With rMS-RPBEl, we obtain for a neutral Pt monovacancy (V_Pt) (11-fold site) in Pt₅SiBi in #123 (28-atom supercell) a density of states within about 0.4 eV of the Fermi energy of 0.422 states/eV per atom.
Calculations on Ti incorporated on the Co sublattice (Ti_Co) in cubic Laves phase TaCo₂ (6.25% Ti doping) with PBEsol+SOC yield a density of states within about 0.4 eV of the Fermi energy of 1.445 states/eV per atom, a M_tot per cell of 3.479 μ_B, a maximum local spin moment of 0.390 μ_B and a max. abs. orbital moment on a single atom of 0.043 μ_B.
Calculations on Hf2CoSn in P21/m with hybrid DFT (HSE06) yield a density of states within about 0.4 eV of the Fermi energy of 0.544 states/eV per atom.
Calculations on a neutral Ba monovacancy (V_Ba) (5-fold site) in Ba₄Ag₂Ga in #166 (28-atom supercell) with DFT-PBEsol yield a density of states within about 0.4 eV of the Fermi energy of 0.846 states/eV per atom.